{"compound": "Sc₃CaO₅", "space_group": "Cmcm, no. 63", "method": "DFT-r2SCAN", "modulus of rigidity (G) [GPa]": 90, "Young's modulus [GPa]": 228}